compound & symmetry & case & theory & remark & result \\
\hline
gaseous Co(MeCp)(C4H6)⁺ & - & cation of: (butadiene)(methylcyclopentadienyl)cobalt & ωB97M-V//ωB97X-D3(BJ) & - & 2S+1 (ground state) 2 \\
CuAu-I ordered InGaAs2 & P-4m2 & vacancy of In next to interstitial H, In and Ga in alternate (001) planes (the real alloy is mostly random), charge -1, Cs symmetry & PBEsol at r²SCAN's lattice & - & d(H–As) at the defect (64-atom host supercell, 1 k-point) 1.552 Å \\
gaseous SiCl2(OMe) & - & name: dichloro(methoxo)silicon & binary-encounter-Bethe (BEB) theory on G0W0 levels//ωB97X-D3(BJ) & not checked against measurements & total electron-impact ionization cross section Q_ion(70 eV) 14.2 Å²; total electron-impact ionization cross section Q_ion(100 eV) 13.7 Å²; total electron-impact ionization cross section Q_ion(200 eV) 10.8 Å²; total electron-impact ionization cross section Q_ion(500 eV) 6.27 Å²; total electron-impact ionization cross section Q_ion(1000 eV) 3.78 Å² \\
a-InGaZnO4 model prepared by cooling at 270 K/ps & - & Zn atom (bonded to 4 O; 3.91 Å from the defect) at an O vacancy holding one H (charge -1; as H on metal; the missing O was bonded to 1 In, 1 Ga and 2 Zn; nearest metals Ga at 1.7 Å, Zn at 1.9 Å, In at 2.1 Å, Zn at 2.2 Å and Zn at 3.4 Å) & HSE06 on r²SCAN geometries & such values missed their lab check; a learned potential made the glass; metals trap two of the electrons, and in HSE06 such forms are almost never as stable as charge +1; the sign means little, as η is near 1 & QCC C_Q for Zn-67 -24.9 MHz \\
Ta4N3 (tantalum nitride) & I4/mmm & La atom occupying a Ta lattice site, vacancy-ordered rock-salt structure, lowest-energy inequivalent site & r²SCAN & not checked against measurements; the ideal crystal is unstable in this method & La impurity formation energy, referenced to bulk La and bulk Ta 1.53 eV \\
a-InZnO (In:Zn = 5:1) & - & H atom (neighbours In at 1.76 Å (which has 5 O), In at 1.94 Å (4 O), In at 2.14 Å (6 O); nearest O at 2.22 and 2.47 Å) at interstitial H (charge -1; as H on metal; nearest metals In at 1.8 Å, In at 1.9 Å, In at 2.1 Å, Zn at 3.1 Å and In at 3.4 Å) & r²SCAN & such values missed their lab check, which had only other elements; a learned potential made the glass; the structure isn't a minimum in HSE06; usually not the lowest form at this charge & ²H C_Q 0.067 MHz; η_Q 0.56 \\
amorphous multicomponent oxide with In, Ga and Zn cations in a mole ratio of 3:1:1 & - & In atom (with a share of the trapped electrons; neighbours O at 2.09, 2.15 and 2.17 Å; nearest metal Zn at 2.60 Å; 4.52 Å from the defect) at interstitial H (charge -1; as a hydroxyl; nearest metals Zn at 2.4 Å, In at 2.6 Å, Ga at 2.6 Å, In at 2.7 Å and In at 2.9 Å) & r²SCAN & a learned potential made the glass; metals trap two of the electrons, and in HSE06 such forms are almost never as stable as charge +1; includes a lasting rearrangement of the glass & n_s(defect) − n_s(no defect) within the same atom's sphere 0.15 \\
amorphous Ga2O3 & - & O atom (bonded to 3 Ga at 1.87 to 1.91 Å) (the lower in coupling of 2 such), defect-free, quenched sample 5 & LAK on r²SCAN geometries & such values missed their lab check; a learned potential made the glass & ¹⁷O C_Q 5.22 MHz \\
ordered Ga0.25Al0.75P & P-43m & Hf atom occupying an Al lattice site, ordered alloy & r²SCAN & - & hafnium Bader net charge at a total defect charge of +1 1.95 e \\
magnesium monoxide & - & Ti atom occupying a Mg lattice site adjacent to a B atom occupying a Mg lattice site, charge +1, C1 symmetry, local vibrational mode: the 2nd highest of 4 & PBEsol at r²SCAN's lattice & its lab check passed, but had no case like this & harmonic wavenumber 1088 cm⁻¹ \\
Si2H6* → SiH3SiH2* + H* on Co/Si-terminated CoSi(100) with 2.6 acac per nm² & - & 1.56 nm² cell, acac: acetylacetonate & optB88-vdW//rev-vdW-DF2 & the same calculation in rev-vdW-DF2 missed its lab check on clean surfaces' barriers & reverse activation energy relative to the separately adsorbed products 0.52 eV; transition-state level on the energy profile, with the gas-phase reactant as zero -0.35 eV \\
dissociation of adsorbed SiClF2 into adsorbed SiClF and F on the Co/Si-terminated CoSi2(110) surface & - & - & r²SCAN+rVV10//rev-vdW-DF2 & the same calculation in rev-vdW-DF2 missed its lab check & reaction barrier measured from the adsorbed reactant 0.44 eV \\
hydroxylated anatase TiO2(001) slab with 4.7 terminally bound OH per nm² of surface & - & I atom (bonded to Ti of the surface) of reacted SiH2I2 (split into H2ISi (on O) and I (on Ti)), areal coverage of 0.78 per square nanometer & r²SCAN on r²SCAN+rVV10 geometries & the real surface's full reconstruction is left out; other products may be lower & I Bader charge (ground state) -0.50 e; q_Bader(I) with the core hole (hole charge included) 0.12 e; Bader electron gain ΔN of the adsorbate in response to core ionization (overestimates the transferred charge) 0.33 \\
interfacial Ge in the Cu(111)/Ti-TiN(111) coincidence interface (Ti-terminated TiN) & - & area per solute 0.66 nm², supercell with 4:3 surface cells, rotation angle 30°, in-plane strains in TiN of -2.4% and -2.4% & PBEsol & the same calculation in r2SCAN missed its lab check; an idealized interface, with no sites tried inside the TiN; the conductor would break within itself first & solute-induced change in the work of separation per solute atom in the Rice-Wang model, solute on the TiN side after fracture (negative = embrittling) -0.18 eV \\
rutile germanium(IV) oxide & P4_2/mnm & interstitial Sn atom, at the lowest point of the migration energy curve & r²SCAN & not checked against measurements & relaxation volume (charge state +4, electron reservoir at the VBM) 31.2 Å3; relaxation volume in charge state +4 with the Fermi level at the conduction band minimum 64.2 Å3 \\
intermediate (IM) formed from TiCl4 and GeH2 en route to the insertion product Ti(GeH2Cl)Cl3 in the gas phase & - & spin singlet, new bonds made and old ones not yet broken, off-path & ωB97M-V//ωB97X-D3(BJ) & not checked against measurements & enthalpy at 298 K with respect to the infinitely separated reactants -88.7 kJ/mol \\
molybdenum hemicarbide & Pbcn & interstitial S atom, ground-state site, S displaces host C from its site, 6-fold Mo coordination, ejected C off the lattice & r²SCAN & rough, from a coarse k-mesh & relaxation volume 15.2 Å3 \\
single Y impurity in porous organosilicate glass (SiCOH) with methyl groups numbering two-thirds of the Si atoms & - & +1 charge state, average over supercells & r²SCAN+rVV10 on r²SCAN geometries & not checked against measurements; the glass is a bond-switching model; a saddle is unconfirmed; a lower path may be missing & ΔE‡ for 10 Å migration from the lowest-energy site 5.08 eV \\
gas-phase reaction TiEt4 + H2S → TiEt3(SH) + C2H6 & - & - & ωB97M(2)//PBE0-D3(BJ) & not checked against measurements; the barrier from the reactants' complex may be much higher & Δ‡H (one step, 298 K, from separated reactants) 24.8 kJ/mol \\
MoC & P-6m2 & Sn migration by the vacancy mechanism, on C's site, paired with a vacancy of C & r²SCAN & - & Bader atomic charge of tin in the transition-state configuration 0.01 e; local magnetic moment on Sn in the transition state 0 μ_B; V_rel (saddle point) 20.1 Å3; closest Sn-Mo contact in the saddle-point configuration 2.41 Å; closest Sn-C contact in the saddle-point configuration 2.84 Å \\
gas-phase ligand exchange Sb(N(CH3)2)3 + AlCl3 → Sb(N(CH3)2)2Cl + Al(N(CH3)2)Cl2 & - & - & ωB97X-D3(BJ) & - & entropy of reaction at 298 K and 1 bar 18.3 J/(mol K); zero-point energy difference (products minus reactants) 2.1 kJ/mol \\
freestanding (011)-oriented ZrO2 thin film 8 cation layers thick, cut from the ferroelectric orthorhombic Pca2_1 phase & - & polar axis: c, surface substitution: O by NH, 1 per face, cell area: 38 Å² & r²SCAN+rVV10 & not checked against measurements; includes the effect of the field from its faces' net charge; it may have no barrier to the lower form; only metastable & slab excess energy over the bulk crystal and isolated NH3 and H2O at 0 K, divided by the combined area of both faces 2.405 J/m^2; relative energy ΔE with the bulk m-phase (P21/c) and isolated NH3 and H2O at 0 K as reference states 744.7 meV per cation; E − E_min (E_min: lowest energy found for this film) 96 meV per cation \\
a-InGaO (In:Ga = 1:5) & - & O atom (bonded to 1 In and 2 Ga at 1.81 to 2.22 Å), defect-free quenched configuration #3 & r²SCAN with semicore states & such values missed their lab check; a learned potential made the glass & ¹⁷O C_Q -1.61 MHz \\
the reaction Ru(EtCp)(dmpd)(g) + 15 O2(g) → Ru(s) + 14 CO2(g) + 8 H2(g) + 2 H2O(g) & - & dmpd: 2,4-dimethylpentadienyl & rev-vdW-DF2 & this method missed its lab check, putting depositions too far uphill & ZPE-uncorrected reaction energy (electronic energies only) -59.13 eV; ΔG at 200 °C with each gas at 1 bar -64.58 eV; ΔG at 300 °C with each gas at 1 bar -65.50 eV; ΔG at 400 °C with each gas at 1 bar -66.44 eV \\